DFT results

According to r²SCAN, MnCo2Ni2Al5 (R-3m) has a modulus of elasticity in shear of 87 GPa and a modulus of elasticity of 221 GPa.